Simulation summary

1. aluminum nitride (AlN), Hf_Al-Hᵢ complex, charge -1, spin 1/2, about C1 symmetry, nucleus: Al with 4 N at 1.87 to 1.92 Å, 2.97 Å from the atom with the most spin: DD-PBE0 on HSE06 geometries (remark: the isotropic part lacks core polarization) isotropic ²⁷Al hyperfine coupling a 11.8 MHz, axial ²⁷Al hyperfine coupling b (A∥ = a + 2b) 7.96 MHz